DFT results

Calculations on Hf0.5Zr0.5O2 (Pca2₁) doped with C at 3.12% of the cation sublattice (zero stress, single Zr16Hf15CO64 SQS, single domain, axis 1 ∥ long axis, axis 3 ∥ P (fluorite reference)) with r2SCAN+rVV10 yield a clamped-ion piezoelectric constant e33 of 0.60 C/m², an internal-strain part of the piezoelectric constant e33 of -1.77 C/m² and a clamped-ion elastic constant C33 of 447 GPa. With r2SCAN+rVV10, we obtain for Pca2₁ Hf0.5Zr0.5O2 ((101) layer strained biaxially by +1%, random alloy modelled by a single Hf16Zr16O64 SQS, no domain walls, long axis as 1 and polarization direction as 3, fluorite taken as the nonpolar reference) a clamped-ion piezoelectric constant e33 of 0.64 C/m², an internal-strain part of the piezoelectric constant e33 of -2.11 C/m² and a clamped-ion elastic constant C33 of 433 GPa. With r2SCAN+rVV10, we obtain for polar orthorhombic (Pca21) ZrO2 ((101) film at 0% biaxial strain, single domain, axis 1 the long one and 3 along the polarization as counted from fluorite) a clamped-ion piezoelectric constant e33 of 0.66 C/m², an internal-strain part of the piezoelectric constant e33 of -2.33 C/m² and a clamped-ion elastic constant C33 of 423 GPa. With r2SCAN+rVV10, we obtain for polar orthorhombic (Pca21) HfO2 with Mg on 3.12% of the cation sites and compensating vacancies on 1.56% of the O sites ((111) film at +3% biaxial strain, one quasi-random Hf31MgO63 cell, single domain, axis 1 the long one and 3 along the polarization as counted from fluorite) (remark: functionals disagree widely) a clamped-ion piezoelectric constant e33 of 0.55 C/m² and an internal-strain part of the piezoelectric constant e33 of -2.00 C/m². With r2SCAN+rVV10, we obtain for (Zn, Si)-codoped w-AlN with Zn on 16.7% and Si on 16.7% of cation sites ((0001) film, equibiaxial strain +2%, one SQS realization (Al32Zn8Si8N48), single polarization domain) a clamped-ion piezoelectric constant e33 of -0.46 C/m², an internal-strain part of the piezoelectric constant e33 of 2.01 C/m² and a clamped-ion elastic constant C33 of 454 GPa. Calculations on wurtzite Al0.75Sc0.25N with Mg on 8.33% of the cation sites and Hf on 8.33% of the cation sites (stress-free, one quasi-random Al28Sc12Hf4Mg4N48 cell, single domain) with r2SCAN+rVV10 yield a clamped-ion piezoelectric constant e33 of -0.47 C/m², an internal-strain part of the piezoelectric constant e33 of 3.20 C/m² and a clamped-ion elastic constant C33 of 355 GPa. Calculations on polar orthorhombic (Pca21) Hf0.5Zr0.5O2 with La on 6.25% of the cation sites and compensating vacancies on 1.56% of the O sites ((111) film at +2% biaxial strain, one quasi-random Hf15Zr15La2O63 cell, single domain, axis 1 the long one and 3 along the polarization as counted from fluorite) with r2SCAN+rVV10 yield a clamped-ion piezoelectric constant e33 of 0.57 C/m², an internal-strain part of the piezoelectric constant e33 of -2.02 C/m² and a clamped-ion elastic constant C33 of 404 GPa. Calculations on (Be, Si)-codoped w-AlN with Be on 12.5% and Si on 12.5% of cation sites (fully relaxed, single Al36Be6Si6N48 SQS, single domain) with r2SCAN+rVV10 yield a clamped-ion piezoelectric constant e33 of -0.46 C/m², an internal-strain part of the piezoelectric constant e33 of 1.72 C/m² and a clamped-ion elastic constant C33 of 497 GPa. With r2SCAN+rVV10, we obtain for AlN (wurtzite), Y content 16.7% of all cation sites, adjacent basal planes filled in turn by Y (Al40Y8N48 periodic cell, no epitaxial constraint, relaxed lattice, free of domain walls) a clamped-ion piezoelectric constant e33 of -0.52 C/m², an internal-strain part of the piezoelectric constant e33 of 1.84 C/m² and a clamped-ion elastic constant C33 of 407 GPa. With r2SCAN+rVV10, we obtain for the polar Pca2₁ phase of Hf0.5Zr0.5O2 with 12.5 cat.% Ga and 12.5 cat.% Ta (zero stress, single Hf12Zr12Ga4Ta4O64 SQS, single domain, axis 1 ∥ long axis, axis 3 ∥ P (fluorite reference)) (remark: functionals disagree widely) a clamped-ion piezoelectric constant e33 of 0.58 C/m² and an internal-strain part of the piezoelectric constant e33 of -2.70 C/m². With r2SCAN+rVV10, we obtain for (Mg, Si)-codoped w-GaN with Mg on 16.7% and Si on 16.7% of cation sites ((0001) film, equibiaxial strain 0%, one SQS realization (Ga32Mg8Si8N48), single polarization domain) a clamped-ion piezoelectric constant e33 of -0.71 C/m², an internal-strain part of the piezoelectric constant e33 of 1.63 C/m² and a clamped-ion elastic constant C33 of 461 GPa. With r2SCAN+rVV10, we obtain for (Ca, Si)-codoped w-AlN with Ca on 8.33% and Si on 8.33% of cation sites ((0001) film, equibiaxial strain +3%, one SQS realization (Al40Ca4Si4N48), single polarization domain) a clamped-ion piezoelectric constant e33 of -0.29 C/m², an internal-strain part of the piezoelectric constant e33 of 2.40 C/m² and a clamped-ion elastic constant C33 of 401 GPa. With r2SCAN+rVV10, we obtain for polar orthorhombic (Pca21) Hf0.5Zr0.5O2 with uncompensated vacancies on 1.56% of the O sites ((111) film at 0% biaxial strain, one quasi-random Hf16Zr16O63 cell, single domain, axis 1 the long one and 3 along the polarization as counted from fluorite) a clamped-ion piezoelectric constant e33 of 0.65 C/m², an internal-strain part of the piezoelectric constant e33 of -2.32 C/m² and a clamped-ion elastic constant C33 of 429 GPa. Calculations on Gd-substituted polar orthorhombic Hf0.5Zr0.5O2 with Gd on 6.25% of cation sites and 1.56% of the O sites vacant to compensate it ((111) layer strained biaxially by +1%, random alloy modelled by a single Hf15Zr15Gd2O63 SQS, no domain walls, long axis as 1 and polarization direction as 3, fluorite taken as the nonpolar reference) with r2SCAN+rVV10 yield a clamped-ion piezoelectric constant e33 of 0.59 C/m², an internal-strain part of the piezoelectric constant e33 of -1.97 C/m² and a clamped-ion elastic constant C33 of 418 GPa. Calculations on wurtzite ZnO with Mg on 16.7% of the cation sites ((0001) film at +3% biaxial strain, one quasi-random Zn40Mg8O48 cell, single domain) with r2SCAN+rVV10 yield a clamped-ion piezoelectric constant e33 of -0.47 C/m², an internal-strain part of the piezoelectric constant e33 of 2.48 C/m² and a clamped-ion elastic constant C33 of 259 GPa. With r2SCAN+rVV10, we obtain for Sr-substituted polar orthorhombic ZrO2 with Sr on 3.12% of cation sites and 1.56% of the O sites vacant to compensate it ((111) layer strained biaxially by +2%, random alloy modelled by a single Zr31SrO63 SQS, no domain walls, long axis as 1 and polarization direction as 3, fluorite taken as the nonpolar reference) a clamped-ion piezoelectric constant e33 of 0.60 C/m², an internal-strain part of the piezoelectric constant e33 of -2.03 C/m² and a clamped-ion elastic constant C33 of 399 GPa. With r2SCAN+rVV10, we obtain for Zn-substituted polar orthorhombic ZrO2 with Zn on 3.12% of cation sites and 1.56% of the O sites vacant to compensate it ((001) layer strained biaxially by 0%, random alloy modelled by a single Zr31ZnO63 SQS, no domain walls, long axis as 1 and polarization direction as 3, fluorite taken as the nonpolar reference) a clamped-ion piezoelectric constant e33 of 0.62 C/m², an internal-strain part of the piezoelectric constant e33 of -2.13 C/m² and a clamped-ion elastic constant C33 of 416 GPa. With r2SCAN+rVV10, we obtain for Y-substituted polar orthorhombic ZrO2 with Y on 6.25% of cation sites and 1.56% of the O sites vacant to compensate it ((001) layer strained biaxially by +3%, random alloy modelled by a single Zr30Y2O63 SQS, no domain walls, long axis as 1 and polarization direction as 3, fluorite taken as the nonpolar reference) a clamped-ion piezoelectric constant e33 of 0.53 C/m², an internal-strain part of the piezoelectric constant e33 of -2.94 C/m² and a clamped-ion elastic constant C33 of 386 GPa. With r2SCAN+rVV10, we obtain for wurtzite GaN with Ca on 8.33% of the cation sites and Sn on 8.33% of the cation sites (stress-free, one quasi-random Ga40Ca4Sn4N48 cell, single domain) a clamped-ion piezoelectric constant e33 of -0.78 C/m², an internal-strain part of the piezoelectric constant e33 of 1.79 C/m² and a clamped-ion elastic constant C33 of 407 GPa. With r2SCAN+rVV10, we obtain for the polar Pca2₁ phase of ZrO2 with 12.5 cat.% Sc and 12.5 cat.% Nb (zero stress, single Zr24Sc4Nb4O64 SQS, single domain, axis 1 ∥ long axis, axis 3 ∥ P (fluorite reference)) a clamped-ion piezoelectric constant e33 of 0.67 C/m², an internal-strain part of the piezoelectric constant e33 of -2.38 C/m² and a clamped-ion elastic constant C33 of 424 GPa. With r2SCAN+rVV10, we obtain for Gd-doped wurtzite AlN with Gd on 33.3% of cation sites ((0001) film, equibiaxial strain -3%, one SQS realization (Al32Gd16N48), single polarization domain) a clamped-ion piezoelectric constant e33 of -0.75 C/m², an internal-strain part of the piezoelectric constant e33 of 1.76 C/m² and a clamped-ion elastic constant C33 of 389 GPa. Calculations on wurtzite AlN with Zn on 8.33% of the cation sites and Zr on 8.33% of the cation sites ((0001) film at 0% biaxial strain, one quasi-random Al40Zn4Zr4N48 cell, single domain) with r2SCAN+rVV10 yield a clamped-ion piezoelectric constant e33 of -0.53 C/m², an internal-strain part of the piezoelectric constant e33 of 2.29 C/m² and a clamped-ion elastic constant C33 of 438 GPa. Calculations on (Ca, Hf)-codoped w-Al0.75Sc0.25N with Ca on 2.08% and Hf on 2.08% of cation sites (fully relaxed, single Al34Sc12HfCaN48 SQS, single domain) with r2SCAN+rVV10 yield a clamped-ion piezoelectric constant e33 of -0.50 C/m², an internal-strain part of the piezoelectric constant e33 of 2.73 C/m² and a clamped-ion elastic constant C33 of 379 GPa. Calculations on La-doped wurtzite GaN with La on 33.3% of cation sites ((0001) film, equibiaxial strain -1%, one SQS realization (Ga32La16N48), single polarization domain) with r2SCAN+rVV10 yield a clamped-ion piezoelectric constant e33 of -1.05 C/m², an internal-strain part of the piezoelectric constant e33 of 1.71 C/m² and a clamped-ion elastic constant C33 of 315 GPa.